Calculated properties

| compound | case | functional | remark | log10 of the forward rate constant in s⁻¹ (200 °C, per site at unit coverages) | log10 of the forward rate constant in s⁻¹ (300 °C, per site at unit coverages) | log10 of the forward rate constant in s⁻¹ (400 °C, per site at unit coverages) | log10 of the backward rate constant in s⁻¹ (300 °C, per site at unit coverages) |
|---|---|---|---|---|---|---|---|
| reaction PhEt* + O* → cyclo[C(CHCH3)CHCHCHCHCH]* + OH* on Mo(111) | PhEt: ethylbenzene | harmonic transition-state theory on r2SCAN+rVV10//rev-vdW-DF2 | the same calculation in rev-vdW-DF2 missed its lab check on barriers | 6.2 | 7.4 | 8.2 | 8.6 |